* V_As near the Al2O3/In0.5Ga0.5As(110) interface, distance into In0.5Ga0.5As from interface 1 of 7.1 Å, interface 1 being the upper (110) face of In0.5Ga0.5As against Al2O3, neighbours 2 Ga + 2 In: HISS (remark: one site in one model; one charge is only metastable; includes a wider rearrangement of the stack; the same calculation in HSE06 missed its lab check) -1/-2 trap level above the In0.5Ga0.5As valence band edge 1.32 eV, -1/-3 trap level above the In0.5Ga0.5As valence band edge 1.25 eV, -2/-3 trap level above the In0.5Ga0.5As valence band edge 1.19 eV